Mg5Pt4Zn4 [I4/m] was studied in r²SCAN, where its shortest Pt–Zn bond length equals 2.55 Å and its shortest Mg–Pt bond length equals 2.61 Å.

Y2Pd5Sn2 [P4/mmm] was studied in r²SCAN, where its shortest Pd–Sn bond length equals 2.60 Å, its Pd–Pd nearest-neighbor distance equals 2.89 Å, its shortest Y–Pd bond length equals 2.89 Å and its shortest Y–Sn bond length equals 3.35 Å.